[a mean-field microkinetic model on RPBE//rev-vdW-DF2 (worse than guessing on published processes)] thermal Ni(tmeda)Cl₂/HCHO ALD process for Ni on Ni(111), doses: 10 Pa for 2 s then 100 Pa for 10 s, with 5 s purges, tmeda: tetramethylethylenediamine (remark: this model missed its lab check; the model has no sink for the precursor's carbon, so any that stays limits growth; the precursor may be bound too weakly, as this method favours another spin; no growth of Ni, with solid C favoured; that may be false, as this functional puts deposition too far uphill): net Ni growth per cycle (100 °C) = 0.00 atoms/nm², net Ni growth per cycle (200 °C) = 0.00 atoms/nm²